Computed values

compound & space group & system & theory & remark & result \\
\hline
SiO2 & P-1 & Be substituting for Si (site 1 of 2), 1 in 12 & GGA-PBEsol & - & net spin moment of the cell 2 μB; largest spin moment on one atom 0.354 μB \\
KZnSb & P-6m2 & Al_{Zn}, site fraction 1/8 & r²SCAN & doubtful: the moment doesn't fit the electron count, so bands are partly filled on this k-mesh & net spin moment of the cell 0.667 μB; largest spin moment on one atom 0.111 μB \\
Mg3Cd3S5Te & Cm & neutral V_{Mg} (next to 4 S), 36-atom supercell & DD-r²SCANH & doubtful & net spin moment of the cell 2 μB \\
Ga2BP3 & P3m1 & neutral V_{B} (site 2 of 2), 48-atom supercell & MS1 & doubtful: the moment doesn't fit the electron count, so bands are partly filled on this k-mesh & net spin moment of the cell 0.556 μB; largest spin moment on one atom 0.066 μB \\